Simulation summary

GGA-PBE predicts that a neutral O interstitial defect in hexagonal close-packed aluminum (supercell size: 36 atoms) has an electronic DOS in a window of about ±0.4 eV centered on the Fermi energy of 0.400 states/eV per atom.
GGA-PBEsol gives Ge₄Si₃C (space group R3m) an electronic DOS in a window of about ±0.4 eV centered on the Fermi energy of 0.087 states/eV per atom.
GGA-PBE predicts that Pd₈SbI (space group P4̄) has an electronic DOS in a window of about ±0.4 eV centered on the Fermi energy of 0.522 states/eV per atom.
r2SCAN+D3(BJ)-ATM predicts that a neutral O interstitial defect in W₃GeSi₅ (space group Fmm2) (supercell size: 27 atoms) has an electronic DOS in a window of about ±0.4 eV centered on the Fermi energy of 0.166 states/eV per atom.